First-principles data

1. bare tetragonal SrTiO3(001), TiO2-ended, ordered monolayer of the phosphonic acid C6H7O3P (R-PO(OH)2 → RPO3H* + H*, R = phenyl, H* on a surface anion), 4.95 molecules per nm², 3 per cell: rev-vdW-DF2 (remark: this kind of calculation missed its lab check; such changes were mostly too negative; not every molecule is bonded to the surface; protons moved, so the layer isn't quite the equation's product) change in work function after coating, taken as the vacuum-level step with band bending neglected -1.11 eV
2. bare Au(111), ordered monolayer of C6H6O (R-OH → RO* + ½ H2, R = phenyl), 4.58 molecules per nm², 2 per cell: BEEF-vdW on rev-vdW-DF2 geometries (remark: this kind of calculation missed its lab check; such changes were mostly too negative; without the herringbone reconstruction) ΔΦ -0.41 eV
3. clean Ir(111), ordered monolayer of the alkyne C12H5F17 (R-C≡CH → RCC* + ½ H2, R = 1H,1H,2H,2H-perfluorodecyl), 2.24 molecules per nm², 1 per cell: optB88-vdW on rev-vdW-DF2 geometries (remark: this kind of calculation missed its lab check; such changes were mostly too negative; noisy by about 0.05 eV) ΔΦ -0.46 eV
4. bare rutile SnO2(110), ordered monolayer of the carboxylic acid C9H18O2 (R-COOH → RCOO* + H*, R = octyl, H* on a surface anion), 2.33 molecules per nm², 1 per cell: BEEF-vdW on rev-vdW-DF2 geometries (remark: this kind of calculation missed its lab check; sensitive to the slab's thickness; such changes were mostly too negative) change in work function after coating, taken as the vacuum-level step with band bending neglected -1.89 eV
5. clean Co(0001), ordered monolayer of the thiol C18H38S (R-SH → RS* + ½ H2, R = octadecyl), 4.76 molecules per nm², 1 per cell: optB88-vdW on rev-vdW-DF2 geometries (remark: this kind of calculation missed its lab check; such changes were mostly too negative; noisy by about 0.05 eV) ΔΦ -1.82 eV
6. bare (101) surface of anatase TiO2, ordered monolayer of the carboxylic acid C9H18O2 (R-COOH → RCOO* + H*, R = octyl, H* on a surface anion), 5.17 molecules per nm², 2 per cell: rev-vdW-DF2 (remark: this kind of calculation missed its lab check; such changes were mostly too negative) change in work function after coating, taken as the vacuum-level step with band bending neglected -0.84 eV
7. clean Cu(110), ordered monolayer of the thiol C6H6S (R-SH → RS* + ½ H2, R = phenyl), 4.46 molecules per nm², 2 per cell: optB88-vdW on rev-vdW-DF2 geometries (remark: this kind of calculation missed its lab check; without the metal adatoms that real thiolates bind; such changes were mostly too negative; noisy by about 0.05 eV; a thicker slab binds a little more weakly) ΔΦ -0.65 eV
8. clean Ag(111), ordered monolayer of the phosphonic acid C12H27O3P (R-PO(OH)2 → RPO3* + H2, R = dodecyl), 4.63 molecules per nm², 1 per cell: BEEF-vdW on rev-vdW-DF2 geometries (remark: this kind of calculation missed its lab check; such changes were mostly too negative) ΔΦ 0.77 eV